First-principles data

- Ga2 Mg1 N4 Si1 [I-42m, no. 121]: r²SCAN mean electron mass 0.28 m_e
- Bi2 Mg2 Te5 [P-3m1, no. 164]: r2SCAN+rVV10 mean electron mass 0.26 m_e
- Ag2 Ba1 Ge1 S4 [I-42m, no. 121]: r2SCAN+rVV10 mean electron mass 0.24 m_e
- As1 Cd1 P1 [I2₁2₁2₁, no. 24]: r²SCAN mean electron mass 0.27 m_e
- BaTeO3 [P21/m]: r²SCAN mean electron mass 2.12 m_e
- Ca1 Cu4 O4 Sr1 [I-4m2, no. 119]: r²SCAN mean electron mass 0.37 m_e
- Cu1 H1 S1 [R3m, no. 160]: r2SCAN+rVV10 mean electron mass 0.26 m_e
- Cd1 I6 Mg1 Rb2 [Fm-3m, no. 225]: r2SCAN+rVV10 mean electron mass 0.20 m_e
- MgMnSeS [P4/nmm]: r²SCAN mean electron mass 1.52 m_e
- ordered BSe₀.₅S₀.₅ [R3m, no. 160]: r²SCAN mean electron mass 0.46 m_e
- O3 Pd1 Sr2 [Immm, no. 71]: r²SCAN mean electron mass 0.52 m_e
- As1 Ge3 Na3 P2 [P3m1, no. 156]: r²SCAN mean electron mass 0.28 m_e
- Li7BiO6 [R3m]: r²SCAN mean electron mass 0.55 m_e
- GaAlO3 [R-3c]: r²SCAN mean electron mass 0.31 m_e
- beta-zirconium nitride iodide: r²SCAN mean electron mass 0.83 m_e
- tin monoselenide [Pmn2₁, no. 31]: r²SCAN mean electron mass 0.30 m_e
- Li1 S1 Si6 [R-3m, no. 166]: r2SCAN+rVV10, without spin-orbit coupling mean electron mass 0.36 m_e
- Ag1 Hg1 I6 Sc1 [P312, no. 149]: r2SCAN+rVV10 mean electron mass 0.25 m_e
- SiSe2 [I-42d]: r2SCAN+rVV10 mean electron mass 0.60 m_e
- Ni3 O6 Pb1 [R3, no. 146]: r2SCAN+U mean electron mass 1.23 m_e
- As2 Fe1 Li4 [Pma2, no. 28]: r²SCAN mean electron mass 3.22 m_e
- Rb2SnI2Br4 [I4/m]: r2SCAN+rVV10 mean electron mass 0.43 m_e
- Ar3 Hg1 [P6₃/mmc, no. 194]: r2SCAN+D3 mean electron mass 0.53 m_e
- CdCl2-type nickel(II) iodide: r2SCAN+rVV10 mean electron mass 1.70 m_e
- niobium dioxide bromide [P4/nmm, no. 129]: r2SCAN+rVV10 mean electron mass 0.43 m_e
- La2SnS5 [Pbam]: r²SCAN mean electron mass 0.21 m_e
- CaCu2SiSe4 [I222]: r²SCAN mean electron mass 0.40 m_e
- ordered BiBr₁.₅Cl₁.₅ [R32, no. 155]: r2SCAN+rVV10 mean electron mass 0.51 m_e
- In1 Li1 O4 Zn2 [Pc, no. 7]: r²SCAN mean electron mass 0.28 m_e
- HgZnI4 [P21/m]: r²SCAN mean electron mass 0.28 m_e
- As1 Ga2 In1 P2 [Imm2, no. 44]: r2SCAN+rVV10 mean electron mass 0.10 m_e
- lutetium iodide [P6₃/mmc, no. 194]: r2SCAN+D4 mean electron mass 0.69 m_e